Simulation summary

Within HSE, V_O–H complex with a single H in low-density a-InGaZnO4 (density 5.24 g/cm³) (mean across 3 sites, each next to 2 In and 2 Zn, Fermi level at the bottom of the conduction band, with respect to ½O2 and ½H2) (remark: a learned potential made the glass; not checked against measurements; some of its traps are shallow in r2SCAN, and may ionise in a larger cell) is found to have a formation energy (charge -1) of 3.68 eV.
Within ωB97X-D3(BJ), the gas-phase ligand exchange Rh(C2H4)2(acac) + BH3 → RhH(C2H4)2 + BH2OC(CH3)(CHC(CH3)(O)) (acac: acetylacetonate) is found to have a Rh-O distance (reacting bond in the first reactant) of 2.05 Å, a Rh-O Mayer bond order (reacting bond in the first reactant) of 0.72, a Hirshfeld charge on the Rh in the first reactant of 0.36 e, a B-H distance (reacting bond in the second reactant) of 1.20 Å, a B-H Mayer bond order (reacting bond in the second reactant) of 0.98 and a Hirshfeld charge on the B in the second reactant of 0.18 e.
an extra Ge atom in amorphous SiO2 (Fermi level at mid-gap) was studied in DD-PBE0 on r2SCAN geometries (remark: not checked against measurements; a learned potential made the glass; no lower charge was tried), where its most stable charge state equals 1 e.
Within scalar-relativistic r2SCAN, a pair of neutral Ga and Tl atoms in vacuum (screened-to-unscreened ratio of the internuclear potential, for the lowest state found) (remark: not checked against measurements) is found to have a screening function (0.8 Å apart) of 0.0119, a screening function (0.9 Å apart) of 0.00833 and a screening function (1 Å apart) of 0.00585.
Within HSE, an O vacancy with added 2 H near the interface of amorphous Al2O3 on amorphous InGaZnO4 (6.6 Å into the amorphous InGaZnO4 from interface 2) (remark: one site in one model; a lower structure may be missing; the passivant doesn't stay bonded at the defect; a nearby site is lower; a lower state of another sort isn't counted; an unsure charge correction; not checked against measurements) is found to have a passivation reaction energy (negative if exothermic) exchanging atoms with H2 molecules (Fermi level at mid-gap of amorphous InGaZnO4) of -3.57 eV.
Within optB88-vdW//r2SCAN+rVV10, the reaction C4H7O* → C3H7* + CO* at a full inhibitor layer of butanal (bound by butanal → C4H7O* + H*; 3.8 per nm²) on clean TiSi2(001) with the C54 structure (A = 1.57 nm² per cell) (remark: r2SCAN+rVV10 missed its lab check on layers' densities and losses; the products may lie far above their lowest places; the slab has a lower form) is found to have a reaction energy (to the adsorbed products) of 1.23 eV.
AlN in the NaCl (B1) structure containing 8.33% gallium on the metal sites (σ = 0, single SQS configuration, Al44Ga4N48) was studied in GGA-PBEsol, where its lattice constant a equals 4.062 Å.
Within transition-state theory on optB88-vdW//r2SCAN+rVV10, bis(ethylbenzene)molybdenum adsorbed on a full inhibitor layer of trimethoxy(propyl)silane (bound by Si(nPr)(OMe)3 → SiC5H13O2* + CH2O* + ½ H2; 2.0 per nm²), less one molecule per cell, on bare (110) face of molybdenum (A = 1.54 nm² per cell) (remark: not checked against measurements; with estimated vibrations) is found to have a Arrhenius activation energy of molecular desorption (250 °C) of 1.48 eV, a log10 of the rate constant of molecular desorption in s⁻¹ (150 °C) of 1.4, a log10 of the rate constant of molecular desorption in s⁻¹ (250 °C) of 4.8 and a log10 of the rate constant of molecular desorption in s⁻¹ (350 °C) of 7.1.
Within B2GP-PLYP-D3(BJ)//ωB97X-D3(BJ), the gas-phase DEA channel V(SH)4 + e⁻ → V(SH)3 + SH⁻ (remark: not checked against measurements) is found to have a thermochemical threshold energy at 0 K of 0.89 eV.
The etch step (*Si)2(*SiCl)SiCl + HCl(g) → (*Si)2SiCl2 + *SiHCl (HCl breaking the Si-Si dimer bond; biaxially strained by +2%) on Cl/Si(100)-(2×1) with Cl-Si-Si-Cl dimers (simulation cell of 1.23 nm²) was studied in rev-vdW-DF2//r2SCAN+rVV10 (remark: not checked against measurements), where its adsorption energy before reaction (negative if bound) equals -0.15 eV and its reaction energy (from the separated reactants to the product) equals -0.29 eV.
Within PBE0-D3(BJ)//ωB97X-D3(BJ), the gas-phase dissociative electron attachment e⁻ + IrCp(C2Me2)(CO) → IrCp(C2Me2)⁻ + CO (C2Me2: 2-butyne) (remark: not checked against measurements) is found to have a thermochemical threshold energy at 0 K of 1.34 eV.
The reaction MoO2Br2 → MoO2Br* + Br* on non-crystalline HfO2 with 6.7 surface OH groups per square nanometer (1.19 nm² supercell, gas pressure 10 Pa) was studied in transition-state theory on rev-vdW-DF2//r2SCAN+rVV10 (remark: this method missed its lab check on sticking probabilities; a lower path may exist; one patch of a glass that a learned potential made; other bonds change too; the saddle may be that of another motion; with estimated vibrations), where its log10 of the rate constant of the reaction from the adsorbed state in s⁻¹ (250 °C) equals 7.9.
Within DD-r2SCAN, the complex formed by a silicon-for-aluminum substitution and interstitial oxygen in alpha-aluminum(III) oxide (ground-state configuration in each charge state) (remark: not checked against measurements) is found to have a lowest principal value of the elastic dipole (positive if it expands the crystal) (charge +1, Fermi level at the valence band top) of 4.2 eV, a middle principal value of the elastic dipole (positive if it expands the crystal) (charge +1, Fermi level at the valence band top) of 10.5 eV and a highest principal value of the elastic dipole (positive if it expands the crystal) (charge +1, Fermi level at the valence band top) of 23.2 eV.
Within GGA-PBEsol, monoclinic (P21/c) HfO2 with Al on 3.12% of the cation sites and Nb on 3.12% of the cation sites (stress-free, one quasi-random Hf30AlNbO64 cell) is found to have a mean static permittivity (at fixed strain) of 18.8, a lowest principal static permittivity (at fixed strain) of 15.4, a middle principal static permittivity (at fixed strain) of 19.5 and a highest principal static permittivity (at fixed strain) of 21.4.
the gas-phase protolysis MoO2Cl2 + HI → MoO2ClI + HCl was studied in ωB97M-V//ωB97X-D3(BJ) (remark: this method missed its lab check on activation energies), where its activation enthalpy at 298 K (from separated reactants, singlet path) equals 63.1 kJ/mol.
Within r²SCAN, an O atom (neighbours Ga at 1.93 Å (which has 5 O), In at 2.11 Å (6 O), In at 2.18 Å (5 O); 1.87 Å from the defect) at an O vacancy (charge +2; the missing O was bonded to 3 In and 1 Ga; nearest metals Ga at 2.1 Å, In at 2.2 Å, In at 2.6 Å, In at 2.6 Å and Ga at 3.3 Å) in amorphous ternary oxide containing indium and gallium in a mole ratio of 2 to 1 (remark: such values missed their lab check; a learned potential made the glass) is found to have a quadrupole coupling C_Q of ¹⁷O of 2.45 MHz and a field-gradient asymmetry η of 0.45.
Within r2SCAN+rVV10, one W atom on free-standing monolayer 1T-HfS2 with two S vacancies, one in each face and as close as they can be (at the transition state for passing through) (remark: the spin state depends on the k-mesh) is found to have a Hirshfeld moment of W of 0.68 μB and a net spin moment of 0 μB.
N on O's site in amorphous In-Ga-Zn oxide (In:Ga:Zn = 3:1:2) (mean over sites, Fermi level at the conduction band minimum, against ½N2 and ½O2) was studied in HSE (remark: a learned potential made the glass; not checked against measurements, and a related check on crystals missed), where its formation energy (charge +1) equals 5.19 eV and its formation energy (charge -1) equals 4.10 eV.
CHF3 adsorbed on H-terminated 4H-SiC(0001), with one H on each top Si atom (intact molecule, surface coverage 1.02 nm^-2) was studied in RPBE-D3//r2SCAN+rVV10 (remark: not checked against measurements), where its adsorption energy (negative if bound) equals -0.13 eV.
Within HSE06 on r2SCAN geometries, N-substituted 4H-SiC (P63mc, dopant concentration 7.6×10²⁰ cm⁻³, 1.56% of Si positions) (neutral dopants periodically arranged on quasi-cubic sites (4 C neighbors, Cs symmetry), undoped lattice constants from r2SCAN, SOC omitted) (remark: not checked against measurements; another form is close in energy, and other methods may prefer it; the valence band edge is ill-defined) is found to have a calculated mean energy of the majority-spin N p level in the gap (above the valence band edge) of 0.88 eV, a calculated bottom of the majority-spin N p level in the gap (above the valence band edge) of 0.76 eV, a calculated top of the majority-spin N p level in the gap (above the valence band edge) of 0.98 eV, a filling of the majority-spin N p level in the gap of 100 % and a share on N of the majority-spin N p level in the gap of 34 %.
Ag migration by the vacancy mechanism in CoSi2 [Fm-3m] (on Co's site, paired with a vacancy of Co) was studied in PBEsol on r2SCAN geometries (remark: the same calculation in r2SCAN missed its lab check; an upper bound), where its activation energy of diffusion at a fixed vacancy concentration equals 2.23 eV.
CH3⁻ formation from gaseous CH3CHFCH3 by electron-induced ion-pair dissociation, leaving CH3CHF⁺ (parent molecule: 2-fluoropropane) was studied in PBE0-D3(BJ)//ωB97X-D3(BJ) (remark: not checked against measurements), where its thermochemical threshold energy at 0 K equals 11.73 eV.
Within DD-PBE0 on HSE06 geometries, the complex formed by a hydrogen interstitial and interstitial nitrogen in AlN (aluminium nitride) (charge +1, spin 1/2, about C1 symmetry, nucleus: Al with 4 N at 1.84 to 1.88 Å, 1.86 Å from the atom with the most spin) is found to have a quadrupole coupling eQVzz/h of ²⁷Al of 7.91 MHz and a net spin on the atom (in its Voronoi cell) of -0.002 electrons.
Within LC-ωPBE-D3(BJ)/SMD//B3LYP-D4, the aqueous cleavage of the Si-O bond of Si(OSiH3)2(CH3)-OSiH3 (a cluster model of a low-k organosilicate) by water (helped by H2SO4) (3 further explicit waters, etchant at 1 mol/L, its parts already together, associative path) (remark: this method missed its lab check; in ωB97M-V/SMD it lies below a neighboring minimum, so is no barrier from that side) is found to have a Gibbs energy of the first transition state relative to the separated reactants (Si-O forms and 2 H transfers, 25 °C) of 76.6 kJ/mol.